Simulation summary

With SCAN, we obtain for Heusler Zn₂AgAu a density of states within about 0.2 eV of the Fermi level of 0.234 states/eV per atom and a mean Fermi velocity of 14.48 10⁵ m/s.

With vdW-DF-cx, we obtain for IrAl3 in R-3m (-1.6% uniaxial strain along [1-100]) a calculated band gap of 0.00 eV.

With BLYP, we obtain for RuCo₃Si₈ in Cmmm a density of states within about 0.4 eV of the Fermi level of 0.398 states/eV per atom.

With PBE, we obtain for RuHfSr₂O₆ in C2/m ((100) biaxial strain, ε = +1%) a density of states within about 0.2 eV of the Fermi level of 0.267 states/eV per atom, a spin polarisation near the Fermi level of -98.78 % and a largest spin moment on one atom of 1.455 μB.

With SevenNet-0+D3(BJ) (machine-learned potential), we obtain for AlB₅N₆ in Amm2 a volume of 9.5 Å³/atom.

Calculations on Al₃GaSe₄ in I-42m with MACE-MPA-0 (machine-learned potential) yield a lowest optical phonon at the zone centre (negative if imaginary) of -103.6 cm⁻¹.

Calculations on Hf2ZrNbN4 in P-6m2 with r²SCAN yield an energy of formation of -1.77 eV/atom.

With PET-OMat-S (machine-learned potential), we obtain for TaFeBa₂O₆ in P4/mmm (at 12 GPa) a volume of 12.9 Å³/atom.

With MACE-MPA-0 (machine-learned potential), we obtain for Ir₃RhO₈ in Cmmm ((001) biaxial strain, ε = +2%) an energy relative to the unstrained cell of 9.550 meV/atom and a mean in-plane stress, positive in tension of 6.698 GPa.

With PET-OMat-S (machine-learned potential), we obtain for Ti₃WHfC₅ in R3m an energy of formation of -0.72 eV/atom.

Calculations on Mg₂OS in P-6m2 (at 10 GPa) with PBEsol yield a volume of 12.4 Å³/atom.

With MACE-MPA-0 (machine-learned potential), we obtain for Sr3NbTi2O9 in P4/mmm an elastic constant C44 of 85.39 GPa, a Poisson's ratio (Hill average) of 0.264, a longitudinal speed of sound in a polycrystal of 7.627 km/s, a transverse speed of sound in a polycrystal of 4.316 km/s and an elastic Debye temperature of 611.5 K.